Simulation summary

r²SCAN gives Zr2Ti2BiSb (I4mm) a lattice constant a of 4.011 Å, a lattice constant c of 15.79 Å, a density of 7.959 g/cm³ and a mean distance to the nearest neighbour of 2.884 Å.
r²SCAN gives Sr2Fe2OSe2F2 (No. 139) (pressurized to 12 GPa) a lattice constant a of 3.989 Å, a lattice constant c of 17.14 Å, a density of 6.076 g/cm³ and a mean distance to the nearest neighbour of 2.316 Å.
rVV10 predicts that SrBrI (No. 12) has a lattice constant a of 15.02 Å, a lattice constant b of 4.679 Å, a lattice constant c of 8.043 Å, a density of 3.980 g/cm³, a mean distance to the nearest neighbour of 3.144 Å and a mean distance from Br to its 3 nearest neighbours of 3.070 Å.
r²SCAN predicts that Cd4SSe2Te (I-42m) has a lattice constant a of 6.177 Å, a lattice constant c of 12.32 Å, a density of 5.421 g/cm³, a mean distance to the nearest neighbour of 2.616 Å and a mean distance from Cd to its 4 nearest neighbours of 2.675 Å.